Simulation summary

Zn3LaAl8 [P3m1] by r2SCAN-L (remark: doubtful: it includes the strain energy of another functional's geometry) -> E_form 0.02 eV/atom